Calculations on Ba3Bi2F (Cmcm) with r²SCAN+rVV10 yield an electric field gradient V_zz at F of -0.48 ×10²¹ V/m² and an asymmetry parameter of the electric field gradient at F of 0.73.
Calculations on BaPdBi2 (Cmcm, #63) with r²SCAN+rVV10 yield an absorption cross section per unit volume of a small sphere in water from 400 to 700 nm of 21 μm²/μm³ and an absorption cross section per unit volume of a small sphere in water from 700 to 1350 nm of 7.5 μm²/μm³.
Calculations on PaVO4F (C2/m, #12) with DFT-r2SCAN yield a 6d orbital population per Pa atom (occupied states) of 1.4, a mean energy of the filled protactinium 6d states measured from the valence band edge of -6.03 eV, a 5f orbital population per Pa atom (occupied states) of 1.4, a mean energy of the filled protactinium 5f states measured from the valence band edge of -4.60 eV, a 3d orbital population per V atom (occupied states) of 3.0 and a mean energy of the filled vanadium 3d states measured from the valence band edge of -4.31 eV.
With DFT-r2SCAN, we obtain for MgV2O6 (Amm2) a theoretical direct-gap volume deformation potential a_V of -0.60 eV and a K of 63.4 GPa.
With DFT-HSE06, we obtain for BaZnOSe (Cmcm) a theoretical smallest valence-to-conduction band separation at the same k-point of 3.00 eV and a theoretical energy gap including spin-orbit interaction of 2.97 eV.
With r²SCAN shifted to the HSE06 gap, we obtain for ordered Ga0.75Al0.25N (Cm, #8) a n_b(589 nm) of 2.20, a n_c(589 nm) of 2.21 and a n(589 nm) for E ⊥ bc of 2.24.
With DFT-r2SCAN, we obtain for Rb3Cr2US6 (C2/m, #12) a ΔH_f of -1.38 eV per atom.
Calculations on Mg7Ti (Fm-3m, #225) with DFT-r2SCAN yield a Mg–Mg nearest-neighbor distance of 3.14 Å and a minimum magnesium–titanium bond distance d_min of 3.14 Å.
Calculations on Mo2O3(PO4)2 (Pnma, #62) with DFT-r2SCAN yield a minimum phosphorus–oxygen bond distance d_min of 1.49 Å and a minimum molybdenum–oxygen bond distance d_min of 1.66 Å.
Calculations on MnCoPt3 (Cmcm, #63) with DFT-r2SCAN yield a DOS at E_F with SOC of 0.56 per eV per atom and a cohesive energy including spin-orbit coupling of 5.03 eV per atom.
With DFT-r2SCAN, we obtain for Ba2MgZn4Sn3 (P-4m2, #115) an average partial charge on barium by Bader partitioning of 1.22 e, an average partial charge on magnesium by Bader partitioning of 1.32 e, an average partial charge on zinc by Bader partitioning of -0.40 e and an average partial charge on tin by Bader partitioning of -0.72 e.
With DFT-r2SCAN, we obtain for LaNbIr2Al (I-4m2) an average volume of lanthanum atoms by Bader partitioning of 20.8 Å³, an average volume of niobium atoms by Bader partitioning of 15.1 Å³, an average volume of iridium atoms by Bader partitioning of 28.3 Å³ and an average volume of aluminum atoms by Bader partitioning of 7.2 Å³.
Calculations on K2Ge3Cl8 (C2/m, #12) with r²SCAN+rVV10 shifted to the HSE06 gap yield a refractive index n (λ → ∞) of 1.94, an optical permittivity ε_opt of 3.75, a refractive index n (λ = 589 nm) of 2.00, a Δn(λ → ∞) of 0.038, a birefringence (λ = 589 nm) of 0.045 and an Abbe value of 19.
With DFT-r2SCAN, we obtain for CaBeO2 (P3121) an electron effective mass in the ab plane of 1.1 m0 and a conduction-band effective mass along c of 1.4 m0.
Calculations on ordered Cs1.5Na0.5USe3 (C2/m, #12) with DFT-HSE06 yield a theoretical smallest valence-to-conduction band separation at the same k-point of 2.34 eV.
With DFT-r2SCAN, we obtain for YScMg2 (P4/mmm) a N_4d(E_F) of Y in states/(eV·Y atom) of 1.51 and a N_3d(E_F) of Sc in states/(eV·Sc atom) of 1.50.
Calculations on KAc2US6 (R3, #146) with r²SCAN+rVV10 yield a 5f orbital population per U atom (occupied states) of 2.8, a mean energy of the filled uranium 5f states measured from the valence band edge of -0.88 eV, a 3p orbital population per S atom (occupied states) of 4.6 and a mean energy of the filled sulfur 3p states measured from the valence band edge of -1.82 eV.
With r²SCAN+rVV10, we obtain for Na2SrThBr8 (P2/m, #10) an E(VB) − E(VB−1) of 0.11 eV.
With r²SCAN+rVV10, we obtain for Ac4Ir2S (R-3m) a minimum actinium–iridium bond distance d_min of 2.92 Å and a minimum actinium–sulfur bond distance d_min of 3.18 Å.
Calculations on Co5Ga4Ge (P4/mmm, #123) with DFT-r2SCAN yield an ε″ (interband, 3 eV) of 9.2 and an ε″ (interband, 5 eV) of 13.
Calculations on Sr2Pd3AuAs4 (P-4m2, #115) with DFT-r2SCAN yield an average volume of strontium atoms by Bader partitioning of 18.4 Å³, an average volume of palladium atoms by Bader partitioning of 20.1 Å³, an average volume of gold atoms by Bader partitioning of 22.9 Å³ and an average volume of arsenic atoms by Bader partitioning of 21.1 Å³.
Calculations on Ce4Si2O7S3 (I4_1/amd, #141) with DFT-r2SCAN yield a magnetic moment per atom of 0.00 Bohr magnetons per atom.
With DFT-HSE06, we obtain for SrPb2(BO3)2 (P-3, #147) a theoretical E_gap of 4.35 eV.
Calculations on BaBi2Nb2O9 (I4/mmm, #139) with DFT-r2SCAN yield a ρ of 7.67 g cm⁻³.
With DFT-r2SCAN, we obtain for La2Zn7Ge (P-4m2) a ρλ product along the least favorable axis of 27.3 ×10⁻¹⁶ Ω m².
With DFT-r2SCAN, we obtain for CaMg2Ag4Zn (R-3m, #166) a DOS(E_F) of 0.33 per eV per atom.
Calculations on VCo4Al5 (P4/mmm, #123) with DFT-r2SCAN yield a modulus of rigidity (G) of 117 GPa, a Young modulus of 281 GPa, a Poisson's ratio of 0.20, a ρ of 5.81 g cm⁻³, a K of 154 GPa and a universal elastic anisotropy (A_U) of 0.62.
Calculations on Ca2Pt4GeSb3 (P-4m2, #115) with DFT-r2SCAN yield an average volume of calcium atoms by Bader partitioning of 14.7 Å³, an average volume of platinum atoms by Bader partitioning of 25.5 Å³, an average volume of germanium atoms by Bader partitioning of 18.3 Å³ and an average volume of antimony atoms by Bader partitioning of 22.4 Å³.
Calculations on RbPbBiBr6 (P-31c, #163) with r²SCAN+rVV10 yield an average volume of rubidium atoms by Bader partitioning of 29.7 Å³, an average volume of lead atoms by Bader partitioning of 25.6 Å³, an average volume of bismuth atoms by Bader partitioning of 22.1 Å³ and an average volume of bromine atoms by Bader partitioning of 43.6 Å³.
Calculations on Cs3OsH7 (Fmm2, #42) with DFT-r2SCAN yield a 5p orbital population per Cs atom (occupied states) of 6.0, a mean energy of the filled cesium 5p states measured from the valence band edge of -9.30 eV, a 5d orbital population per Os atom (occupied states) of 7.3, a mean energy of the filled osmium 5d states measured from the valence band edge of -1.76 eV, a 1s orbital population per H atom (occupied states) of 1.3 and a mean energy of the filled hydrogen 1s states measured from the valence band edge of -3.20 eV.
Calculations on TlMgFeCl5 (C2/c, #15) with r²SCAN+U+rVV10 yield a volume of 25.6 Å^3/atom.
Calculations on Sn3SeS2 (C2/c, #15) with r²SCAN+rVV10 yield an absorption cross section per unit volume of a small sphere in water from 400 to 700 nm of 8.2 μm²/μm³ and an absorption cross section per unit volume of a small sphere in water from 700 to 1350 nm of 2.4 μm²/μm³.